Simulation summary

When the (100) facet of ScZr3Si4 [Imm2] (5.7 Å slab) is calculated with DFT (PBE), the near-Fermi-level density of states (DOS, window half-width ≈ 0.2 eV) is 0.753 states/eV per atom.